Within r2SCAN meta-GGA, PdReF6 in R-3, No. 148 is found to have a volumetric mass density of 6.19 g/cm^3 and a cohesive energy (E_coh) of 4.12 eV atom⁻¹.
Mg2AlCr3O8 in R-3m, No. 166 was studied in r2SCAN meta-GGA, where its volume equals 10 Å³/atom.